Simulation summary

| crystal | space group | case | method | remark | substitution energy [eV] |
|---|---|---|---|---|---|
| TiW₂Mn | F4̄3m, #216 | Fe substitutional on Mn (Fe_Mn), 1 out of 8 | PET-OMat-S (machine-learned potential) | - | 0.16 |
| Ge2As2Te5 | P-3m1 | Sb substituting for As, 1 in 8 | DFT-LDA | doubtful: it includes the strain energy of another functional's geometry | -0.12 |